wurtzite AlN (P63mc, #186), H_i-Hf_Al complex, charge 0, atom: N with 3 Al at 1.86 to 1.92 Å and 1 Hf at 2.04 Å, 2.0 Å from the defect / r²SCAN ΔSCF (remark: such values missed their lab check) / EB(N 1s) − EB(N 1s, perfect crystal): -0.21 eV / N 1s BE shift due to initial-state effects, relative to the perfect lattice: -0.03 eV / screening contribution to the N 1s binding-energy shift with respect to the pristine crystal: -0.18 eV
monoclinic HfO2, Li_i-N_O complex, charge 0, on the O site with 4 Hf at 2.14 to 2.25 Å, atom: N with 1 Li at 2.09 Å, 4 Hf at 2.14 to 2.22 Å and 3 O at 2.61 to 2.68 Å, part of the defect / r²SCAN ΔSCF (remark: such values missed their lab check) / N 1s BE shift referenced to the nitrogen-on-oxygen defect with charge -1: 0.36 eV / initial-state term of ΔEB(N 1s) (reference: N on the O site, defect charge -1): 0.39 eV / final-state screening term in ΔEB(N 1s) relative to N_O(q = -1): -0.03 eV